{"compound": "Cu3Mn(IO3)6", "space_group": "#2", "method": "r2SCAN meta-GGA", "G [GPa]": 21, "elastic modulus (E) [GPa]": 51}
{"compound": "SnGe7O16", "space_group": "#47", "system": "neutral O-site vacancy, at the O-rich extreme", "method": "HSE06 hybrid DFT", "formation energy [eV]": 4.2}
{"compound": "MgPt7(111) surface", "space_group": "#225", "method": "r2SCAN meta-GGA", "surface energy per unit area [J/m^2]": 1.6}
{"compound": "NdTa2O6F", "space_group": "Imma", "method": "r2SCAN+rVV10", "volume per atom [Å³/atom]": 14}
{"compound": "SmFe4Co(21-30) surface", "space_group": "#187", "method": "r2SCAN meta-GGA", "surface energy per unit area [J/m^2]": 2.0}
{"compound": "SiC6As2H18Cl4", "space_group": "#14", "method": "r2SCAN+rVV10", "bulk modulus [GPa]": 12}
{"compound": "Nb4Cu3", "space_group": "#191", "method": "r2SCAN meta-GGA", "E_f [eV per atom]": 0.0}
{"compound": "MgSbF5", "space_group": "C2/c", "method": "DD-r2SCANH with spin-orbit coupling", "calculated E_gap [eV]": 8.2}
{"compound": "Pd14Ru2OTe16", "space_group": "#38", "system": "treated as non-magnetic", "method": "r2SCAN meta-GGA", "E_f [eV per atom]": -0.3}
{"compound": "TiIrGe", "space_group": "Pnma", "method": "r2SCAN meta-GGA", "volume per atom [Å³/atom]": 15}
{"compound": "L21 TbPd2Sn", "method": "r2SCAN meta-GGA", "E_f [eV per atom]": -0.9}
{"compound": "magnesium boron nitride", "space_group": "#194", "lab value": "density = 2.39 g/cm³ (hexagonal, Mg3BN3(I), low-pressure phase)", "method": "r2SCAN meta-GGA", "mass density [g/cc]": 2.41, "formation energy ΔEcp relative to the most competing phases [meV/atom]": 16, "E_coh per atom [eV per atom]": 4.71}